DFT results

A (111)-oriented surface of orthorhombic calcium vanadium antimonide CaV<sub>3</sub>Sb<sub>4</sub> (Fmmm) (Sb termination above V and Sb) was studied in DFT-r2SCAN, where its vacuum work function equals 4.1 eV.

The (011) surface of MnP-type PtGe (Pnma) (ending in Ge over Pt) was studied in DFT-r2SCAN, where its vacuum work function equals 4.8 eV.

A (001)-oriented surface of C49 titanium disilicide (Cmcm) (TiSi<sub>2</sub> termination above TiSi<sub>2</sub>) was studied in DFT-r2SCAN, where its vacuum work function equals 4.5 eV. Measurements on TiSi2 (Fddd) find a work function of 3.95 eV.

The (01-12) surface of Bi10Se3 (R-3m) (ending in Se over Bi, Bi, Bi and Bi) was studied in r²SCAN+rVV10, where its vacuum work function equals 4.4 eV.

Within DFT-r2SCAN, a (104)-oriented surface of tetragonal Co-Pt compound Co<sub>3</sub>Pt<sub>5</sub> (P4/mmm) (Co<sub>3</sub>Pt<sub>5</sub> termination above Co<sub>3</sub>Pt<sub>5</sub>) is found to have a vacuum work function of 5.2 eV.

A (100)-oriented surface of monoclinic GeHgSe (P2<sub>1</sub>/m) (Hg termination above Se) was studied in r²SCAN+rVV10, where its vacuum work function equals 4.3 eV.

Within DFT-r2SCAN, a (111)-oriented surface of L12 NbRh<sub>3</sub> (NbRh<sub>3</sub> termination above NbRh<sub>3</sub>) is found to have a vacuum work function of 5.0 eV.

A (100)-oriented surface of tetragonal barium silicide Ba<sub>3</sub>Si<sub>4</sub> (P4<sub>2</sub>/mnm) (Si termination above 3 Si, Ba and 4 Ba) was studied in DFT-r2SCAN, where its vacuum work function equals 3.5 eV.

Within DFT-r2SCAN, a (010)-oriented surface of orthorhombic samarium nickel oxide (Pnma) (half a layer of O termination above SmO) is found to have a vacuum work function of 5.3 eV.

Within DFT-r2SCAN, a (11-22)-oriented surface of hexagonal Zr-Pt-Ga compound ZrPtGa (P-62c) (Pt termination above Ga) is found to have a vacuum work function of 4.4 eV.

Within DFT-r2SCAN, a (010)-oriented surface of orthorhombic Sr-Ca-Au compound Sr<sub>3</sub>Ca<sub>3</sub>Au<sub>4</sub> (Amm2) (Sr termination above SrCaAu<sub>2</sub>) is found to have a vacuum work function of 2.6 eV.

Within DFT-r2SCAN, the (110) surface of Ca5Pd2In (I4/mcm) (ending in Ca4Pd2 over Pd) is found to have a vacuum work function of 3.0 eV.

Within DFT-r2SCAN, a (101)-oriented surface of tetragonal Mg-V-Rh-Ir compound MgVRhIr (P4mm) (half a layer of Mg termination above Ir) is found to have a vacuum work function of 4.2 eV.

Within DFT-r2SCAN, the (100) surface of cubic Laves phase SrPd2 (Fd-3m) (ending in 2 Pd over Sr) is found to have a vacuum work function of 3.8 eV.

Within DFT-r2SCAN, a (001)-oriented surface of monoclinic copper tin sulfide Cu<sub>5</sub>Sn<sub>2</sub>S<sub>7</sub> (C2) (Cu termination above S) is found to have a vacuum work function of 5.0 eV.

The (001) surface of Sc4SiS2 (Cmcm) (ending in half a plane of ScSi over Sc) was studied in DFT-r2SCAN, where its vacuum work function equals 3.6 eV.